crystal & symmetry & functional & interband part of Im ε(ω) at a photon energy of 0.5 eV & interband part of Im ε(ω) at a photon energy of 0.75 eV & interband part of Im ε(ω) at a photon energy of 1 eV & interband part of Im ε(ω) at a photon energy of 1.25 eV & interband part of Im ε(ω) at a photon energy of 1.5 eV & interband part of Im ε(ω) at a photon energy of 2 eV \\
\hline
AgNbTe$_2$ & Cm & r²SCAN+rVV10 & 14 & 13 & 10 & 7.0 & 9.4 & 10 \\